Calculated properties

Compound & Space group & Functional & Resistivity ρ at 300 K [μΩ-cm] \\
\hline
VGe & P213 & DFT (r2SCAN) & 31.2 \\
hexagonal InN$_2$SZr$_4$ & P$\bar{6}$m2 & DFT (PBEsol) & 28.6 \\
tetragonal MoNi$_2$Pt & I4/mmm & DFT (r2SCAN) & 17.6 \\
hexagonal Al$_3$ZnZr$_2$ & P6$_3$/mmc & DFT (r2SCAN) & 28.6 \\